With PET-OMat-S (machine-learned potential), we obtain for Fe4MnV5 (P4/mmm) (remark: without LO-TO splitting) a maximum zone-center phonon frequency (no LO-TO splitting) of 326 cm-1.